Calculated properties

| compound | symmetry | functional | result | expt. |
|---|---|---|---|---|
| Sr5Mn2O9 | Cm | r2SCAN+U | magnetic moment per atom 0.00 μB per atom | - |
| HfLaN3 | Pmmn | hybrid DFT (HSE06) | magnetic moment per atom 0.00 μB per atom | - |
| Ti7F27 | P1 | r2SCAN+U | computed band-gap energy 1.79 eV | - |
| Ca4LiB3N6 | Im-3m | r2SCAN+rVV10 | mass density 2.68 g/cm3; decomposition energy ΔE_d (compound minus competing phases) -47 meV per atom; E_coh 5.54 eV per atom | density 2.615 g/cm³ (cubic, X-ray density) |
| MoBO3 | R-3c | r2SCAN+U | formation energy from the elements -2.38 eV per atom | - |
| Mn2Si | P-3m1 | DFT-PBE | magnetic moment per atom 0.02 μB per atom | - |
| PtNiF6 | R-3 | DFT (r2SCAN) | K_0 50 GPa | - |
| TiTlF6 | R-3 | DFT (r2SCAN) | largest local moment 0.25 μ_B; spontaneous magnetization 0.00 T; energy of the lowest non-ferromagnetic order relative to the ferromagnetic state -21 meV per magnetic atom | - |